{"compound": "Fe2NiSi", "space_group": "F-43m", "method": "r²SCAN", "lowest plasmon energy [eV]": 18.64}
{"compound": "LaAcCuS4", "space_group": "#11", "method": "r²SCAN", "lowest plasmon energy [eV]": 11.81}
{"compound": "Mg2Ru5B4", "space_group": "Pbam", "method": "r²SCAN", "lowest plasmon energy [eV]": 23.78, "width of the energy range where the principal components of Re ε differ in sign [eV]": 0.00}
{"compound": "HfZr2C2", "space_group": "#15", "method": "r²SCAN", "lowest plasmon energy [eV]": 17.01, "width of the energy range where the principal components of Re ε differ in sign [eV]": 0.00}
{"compound": "Co7NiSi16", "space_group": "Fm-3m", "method": "r²SCAN", "lowest plasmon energy [eV]": 20.41}
{"compound": "Ta4Zn3", "space_group": "#191", "method": "r²SCAN", "lowest plasmon energy [eV]": 17.71, "width of the energy range where the principal components of Re ε differ in sign [eV]": 0.00}
{"compound": "Cu3SiO4", "space_group": "I-42m", "method": "r²SCAN", "lowest plasmon energy [eV]": 17.38, "width of the energy range where the principal components of Re ε differ in sign [eV]": 0.00}
{"compound": "Pd3Te8", "space_group": "#148", "method": "r2SCAN+rVV10", "lowest plasmon energy [eV]": 17.35}
{"compound": "CuBSe2", "space_group": "#12", "method": "r²SCAN", "lowest plasmon energy [eV]": 18.84}
{"compound": "MAX-phase Zr2GaC", "method": "r²SCAN", "lowest plasmon energy [eV]": 14.23, "width of the energy range where the principal components of Re ε differ in sign [eV]": 0.00}
{"compound": "AlTa7N8", "space_group": "#225", "method": "r²SCAN", "lowest plasmon energy [eV]": 16.08}